Q: What does r²SCAN+U give for Cs2Cu(CO3)2 (Fdd2)?
A: The nearest neighbours (C–O) is 1.26 Å, the nearest neighbours (Cu–O) is 1.93 Å and the nearest neighbours (Cs–O) is 3.02 Å.

Task: estimate the r2SCAN meta-GGA result for Ni2Ru2Rh (C2/m).
Answer: nearest neighbours (Ni–Ni) 2.53 Å, nearest neighbours (Ni–Ru) 2.54 Å, nearest neighbours (Ru–Ru) 2.54 Å and nearest neighbours (Ni–Rh) 2.57 Å

Q: What does r²SCAN+rVV10 give for Rb2CePuS4 (P2/m)?
A: The nearest neighbours (Pu–S) is 2.83 Å, the nearest neighbours (Ce–S) is 2.87 Å and the nearest neighbours (Rb–S) is 3.32 Å.

Q: What does r2SCAN meta-GGA give for La6Rh3Te (P21/m)?
A: The nearest neighbours (La–Rh) is 2.75 Å and the nearest neighbours (La–Te) is 3.37 Å.